Computed values

Formula, Space group, Case, Functional, Remark, Result
nickel cobaltite (NiCo2O4), Imma, "neutral cobalt-on-nickel antisite (Co_Ni), 28 atoms/cell", HSE, doubtful, cell spin magnetic moment 13 μB; largest local magnetic moment (spin contribution) 2.672 μB
GaInS3, P6_1, "niobium at the indium position (Nb_In), on 1 of 6 sublattice sites", r²SCAN, -, cell spin magnetic moment 2 μB; largest local magnetic moment (spin contribution) 1.225 μB
delafossite copper gallium oxide, -, "palladium at the copper position (Pd_Cu), x_Pd = 25%", PBEsol+U, -, cell spin magnetic moment 1 μB; largest local magnetic moment (spin contribution) 0.381 μB
CoPtF6, R-3, "Ga substituting for Co, 1 in 4", r²SCAN+rVV10, -, cell spin magnetic moment 8 μB; largest local magnetic moment (spin contribution) 2.708 μB
thallium aluminum molybdate (TlAlMo2O8), P-3m1, "neutral thallium self-interstitial (Tl_i), 36 atoms/cell", AM05, -, cell spin magnetic moment 0.989 μB; largest local magnetic moment (spin contribution) 0.145 μB
C4Si3Ti, P3m1, "tantalum at the titanium position (Ta_Ti) (site 2 of 2), x_Ta = 25%", HSE, doubtful, cell spin magnetic moment 0.250 μB; largest local magnetic moment (spin contribution) 0.042 μB
infinite-layer CuO2Sr, -, "vanadium at the strontium position, on 1 of 8 sublattice sites", HSEsol, -, cell spin magnetic moment 1 μB; largest local magnetic moment (spin contribution) 1.688 μB
rock-salt PbSe, Fm-3m, "Zr substituting for Pb, 1 in 16", r²SCAN, "doubtful: the moment doesn't fit the electron count, so bands are partly filled on this k-mesh", cell spin magnetic moment 1 μB; largest local magnetic moment (spin contribution) 0.169 μB
LaH2Cl, -, "neutral Cl vacancy in a sheet, 72-atom cell", vdW-DF2, -, cell spin magnetic moment 1 μB; largest local magnetic moment (spin contribution) 0.100 μB
Rb2MnF5, P4/mmm, "Ni substituting for Mn, 1 in 4", GGA-PBEsol, "doubtful: the moment doesn't fit the electron count, so bands are partly filled on this k-mesh", cell spin magnetic moment 2.318 μB; largest local magnetic moment (spin contribution) 3.240 μB
HfP2S6, Fdd2, "tellurium at the phosphorus position (Te_P), on 1 of 8 sublattice sites", r²SCAN, -, cell spin magnetic moment 1 μB; largest local magnetic moment (spin contribution) 0.183 μB
tin disulfide (SnS2), R-3m, "iridium at the tin position (Ir_Sn) (site 1 of 2), on 1 of 12 sublattice sites", r²SCAN, -, cell spin magnetic moment 1 μB; largest local magnetic moment (spin contribution) 0.394 μB
cesium tetrabromothallate(III) (CsTlBr4), P2_12_12_1, "selenium at the bromine position (Se_Br) (site 1 of 4), x_Se = 6.25%", r²SCAN, doubtful, cell spin magnetic moment 0.333 μB; largest local magnetic moment (spin contribution) 0.178 μB
F8SnSr2, C2/m, "niobium at the tin position (Nb_Sn), on 1 of 4 sublattice sites", r²SCAN, -, cell spin magnetic moment 1 μB
BaO6OsTe, P312, "neutral vacancy on the oxygen sublattice (V_O), 27 atoms/cell", r²SCAN, -, cell spin magnetic moment 4 μB; largest local magnetic moment (spin contribution) 1.823 μB
delafossite copper indium oxide, -, "silicon at the oxygen position (Si_O), on 1 of 26 sublattice sites", LDA, -, cell spin magnetic moment 2 μB; largest local magnetic moment (spin contribution) 0.695 μB
ScAl2N3, Cm, "neutral N vacancy (site 1 of 6), 36-atom cell", GGA-PBEsol, -, cell spin magnetic moment 1 μB; largest local magnetic moment (spin contribution) 0.082 μB
cobalt (Co), Fm-3m, "scandium substitutional (Sc_Co), on 1 of 27 sublattice sites", AM05+SOC, doubtful, cell spin magnetic moment 39.56 μB
V2NbMoTe8, Pmm2, "neutral V vacancy (site 2 of 2), 24-atom cell", r²SCAN, doubtful, cell spin magnetic moment 1.776 μB
Hf3SSe7Sn, P3m1, "neutral vacancy on the selenium sublattice (V_Se) (site 3 of 7), 36 atoms/cell", r²SCAN+rVV10, "doubtful: the moment doesn't fit the electron count, so bands are partly filled on this k-mesh", cell spin magnetic moment 1.811 μB; largest local magnetic moment (spin contribution) 0.264 μB
B2GaInN4, I-42m, "neutral vacancy on the nitrogen sublattice (V_N), 32 atoms/cell", r²SCAN, -, cell spin magnetic moment 1 μB; largest local magnetic moment (spin contribution) 0.110 μB
Ba3MnO9Ti2, P-3m1, "neutral vacancy on the oxygen sublattice (V_O) (next to 1 Mn and 1 Ti), 30 atoms/cell", EV93, -, cell spin magnetic moment 8.001 μB; largest local magnetic moment (spin contribution) 3.554 μB
Al2As3In2P, P-4m2, "silicon at the phosphorus position (Si_P), on 1 of 4 sublattice sites", r²SCAN, doubtful, cell spin magnetic moment 0.272 μB; largest local magnetic moment (spin contribution) 0.067 μB
double perovskite Ca2O6SbSc, -, "tin at the antimony position (Sn_Sb), on 1 of 4 sublattice sites", GGA-PBEsol, -, cell spin magnetic moment 1 μB; largest local magnetic moment (spin contribution) 0.095 μB